Na2CmF6 in P-3 by HSE06 → computed E_gap 2.03 eV